Within HSE06, C on Si's site near the interface of nitrided SiO2 on 4H-SiC(11-20) (4H-SiC region, 6.8 Å from interface no. 2, 4 C in the site's first coordination shell) (remark: one site in one model; shallow levels aren't counted) is found to have a stable net charge throughout the forbidden gap of the 4H polytype of SiC of 0.00 e.